DFT results

Calculations on a missing Ga atom (VGa) in wurtzite GaN (charge 0, spin 3/2, about C3v symmetry, nucleus: Ga with 4 N at 1.95 to 1.96 Å, 3.56 Å from the atom with the most spin, mean of 3 alike) with r2SCAN on HSE06 geometries (remark: the isotropic part lacks core polarization; in a test radical the isotropic part was over 25% off the all-electron value) yield an isotropic hyperfine parameter a(⁶⁹Ga) of -3.25 MHz and a Ga-69 dipolar hyperfine constant A_dip (A∥ = A_iso + 2A_dip) of 0.19 MHz.